We ran GFN1-xTB (tight binding) on a Li atom occupying a Ti lattice site in TiS (P6₃/mmc) (1 out of 18) and found that its DOS near E_F (about ±0.4 eV) is 3.148 states/eV per atom. We ran MACE-MPA-0 (machine-learned potential) on the (010) surface of YNbN2O (Pmc21) (6.2 Å film) and found that its surface energy is 0.80 J m⁻². We ran GGA-PBEsol on the (101̄0) face of MgCsI₃ (P6₃/mmc) (film 7.0 angstroms in thickness) and found that its theoretical bandgap is 3.55 eV. Experiment gives bulk MgCsI3 (CsNiCl3 type, P63/mmc) a band gap of 4.8 eV (approximate value). When the (110) face of GaNiRuMg (F4̄3m) (film 10.5 angstroms in thickness) is calculated with r2SCAN+rVV10, the surface energy is 2.00 J m⁻². We ran HSE on ZnCuIrY₃Mg₃ (P3) and found that its DOS near E_F (about ±0.4 eV) is 0.668 states/eV per atom. When the (10-10) surface of Sc3CoGa3Sn2 (P-62m) (12.0 Å film) is calculated with r²SCAN, the work function φ is 3.86 eV. We ran SOGGA11 on a neutral Cu monovacancy in AlCuNiPt (Pmmm) (32-atom supercell, elemental reference states) (remark: doubtful: it includes the strain energy of another functional's geometry) and found that its defect formation energy is 1.02 eV. When a two-dimensional crystal of WNb₂S₅Se (Cm) (number of layers: 2) is calculated with vdW-DF, the DOS near E_F (about ±0.2 eV) is 0.681 states/eV per atom. We ran GGA-PBEsol on a neutral La monovacancy in Al₃ZnPd₄La₂ (C222) (30-atom simulation cell) and found that its DOS near E_F (about ±0.4 eV) is 0.647 states/eV per atom. When a P atom occupying an O lattice site (site 2 of 3) in Li₂CsH₃O₃ (P2₁/m) (P doping level: 16.7%) is calculated with GW (G0W0@r2SCAN), the theoretical occupied-unoccupied gap is 2.837 eV. When the neutral Ge self-interstitial in Mg₄BaGe₂Si (P4/mmm) (32-atom simulation cell) is calculated with r2SCAN+SOC, the DOS near E_F (about ±0.4 eV) is 0.202 states/eV per atom. We ran DFT-LDA on Al₃Co₄Ta (I4/mmm) and found that its DOS near E_F (about ±0.4 eV) is 0.631 states/eV per atom, its spin polarization near E_F is 10.67 % and its highest spin magnetic moment among all atomic sites is 0.468 μB. When a (110) film of RbK4F5 (about 11 Å thick ({321} on the underlying cubic axes), with Na for the outermost K) is calculated with SOGGA, the CBM depth below vacuum is 1.29 eV. We ran SCAN on ordered Rb₀.₈K₀.₂H (R3̄m) (remark: doubtful: it includes the strain energy of another functional's geometry) and found that its ΔE_f is -0.27 eV atom⁻¹. When the (001) face of Ir₄CaSi₂ (P4₂/mnm) (film 7.6 angstroms in thickness) is calculated with GGA-PBEsol, the work function φ is 4.69 eV. When a neutral P antisite on the Al site (site 5 of 5) in Al₅InN₅P (P3m1) (48-atom simulation cell) is calculated with r2SCAN+D3(BJ), the DOS near E_F (about ±0.4 eV) is 0.048 states/eV per atom. We ran r²SCAN on a Co atom occupying a Ti lattice site in Cu3Au-type Pt₃Ti (1 out of 8) (remark: doubtful) and found that its ΔE_sub is 2.51 eV. We ran HSE on a (110)-oriented slab of CuAgYLa (~8 Å thick, outermost Ag replaced by Au) and found that its theoretical bandgap is 0.00 eV. When NbLi₂F₆ (P3̄1m) is calculated with DFT-LDA, the DOS near E_F (about ±0.2 eV) is 1.446 states/eV per atom. When RhPbBaGe₂ (Fmm2) is calculated with GGA-PBEsol, the theoretical bandgap is 0.00 eV. We ran HSE on the (110) surface of Sc4Rh5In (P4/mmm) (6.8 Å film) and found that its theoretical bandgap is 0.00 eV. When a neutral H interstitial in Ta5MoN6 (P31m) (36-atom cell) is calculated with HSE, the DOS near E_F (about ±0.4 eV) is 0.265 states/eV per atom. We ran vdW-DF-cx on Ta2W2SSe7 (Pm) and found that its DOS near E_F (about ±0.4 eV) is 0.488 states/eV per atom. We ran r2SCAN+rVV10+SOC on the (101) face of Sn₂Ni₄Ca (I4/mcm) (film 8.1 angstroms in thickness) and found that its DOS near E_F (about ±0.2 eV) is 0.692 states/eV per atom.